First-principles data

r2SCAN+rVV10 predicts that Pb1 Se1 Te1 Zn1 in P3m1, No. 156 has a direction-averaged hole mass m_h (harmonic mean) of 0.465 m₀. PBE predicts that Be8 Fe1 Si4 in C2/m, No. 12 has a ΔE_f of 0.26 eV per atom.